First-principles data

1. Hf2 Ni1 (I4/mcm), at the r2SCAN equilibrium geometry: HSE06 + Boltzmann transport with a constant relaxation time (remark: the same calculation in r2SCAN missed its lab check on Hall coefficients for a constant mean free path; a component's sign depends on the scattering that is assumed) ordinary Hall coefficient R0 at 295 K in a weak field parallel to a (negative for electron-like carriers) 5.03 ×10⁻¹⁰ m³/C, ordinary part of the weak-field Hall coefficient at 295 K for H//c (RH < 0 if electron-like) 0.443 ×10⁻¹⁰ m³/C, ordinary Hall effect (OHE) coefficient averaged over orientations at 295 K (weak field, negative for electrons) 3.50 ×10⁻¹⁰ m³/C